Computed values

H<sub>4</sub>NiO<sub>2</sub>Cl<sub>2</sub> (C2/m)
functional: DFT-PBE
remark: doubtful
lattice parameter along the a axis: 7.640 Å
lattice constant b: 8.591 Å